Calculated properties

transition-state theory on rev-vdW-DF2//r2SCAN+rVV10 predicts that the reaction Ta(NMe2)5 → Ta(NMe2)4* + NMe2* (Ta(NMe2)5 = pentakis(dimethylamido)tantalum) at a full inhibitor layer of acetic acid (bound by AcOH → C2H3O2* + ½ H2; 7.4 per nm²), less one molecule per cell, on bare W(110) surface (lateral cell area 1.48 nm², under 10 Pa of gas) (remark: not checked against measurements; from a constrained structure, not a true saddle; the inhibitors move aside, over an unknown barrier; with estimated vibrations) has a Arrhenius activation energy of the reaction from the adsorbed state (250 °C) of 6.85 eV, a log10 of the rate constant of the reaction from the adsorbed state in s⁻¹ (250 °C) of -56.4 and a log10 of the reaction probability per collision (250 °C) of -72.2.
binary-encounter-Bethe (BEB) theory on Hartree-Fock orbitals with an ωB97M-V threshold predicts that gaseous SeH(tBu) (name: (tert-butyl)hydridoselenium) (remark: not checked against measurements) has a total electron-impact ionization cross section at 70 eV of 15.2 Å², a total electron-impact ionization cross section at 100 eV of 14.5 Å², a total electron-impact ionization cross section at 200 eV of 11.2 Å², a total electron-impact ionization cross section at 500 eV of 6.45 Å² and a total electron-impact ionization cross section at 1000 eV of 3.87 Å².
scalar-relativistic MP2 predicts that the Na + Hg system (two neutral atoms in free space) (lowest electronic state found, relative to the separated-atom limit) (remark: not checked against measurements) has an interaction energy (1.2 Å apart) of 50.37 eV, an interaction energy (1.3 Å apart) of 33.43 eV, an interaction energy (1.4 Å apart) of 22.53 eV, an interaction energy (1.5 Å apart) of 15.43 eV, an interaction energy (1.6 Å apart) of 10.71 eV and an interaction energy (1.8 Å apart) of 5.302 eV.
HSE06 gives the +2 charge state of a peroxide created by self-trapping of holes in a-Ga-Zn-O (Ga-to-Zn ratio of 5 to 1) (on atoms within a few Å of an O site at the top of the valence band, originally bonded to Ga at 1.86 Å, Zn at 1.96 Å, Zn at 1.97 Å, Ga at 2.14 Å, Fermi level at the conduction band minimum, against the perfect film) (remark: a learned potential made the glass; not checked against measurements, and a related check on crystals missed; one site in one model) a formation energy (charge +2) of 4.85 eV.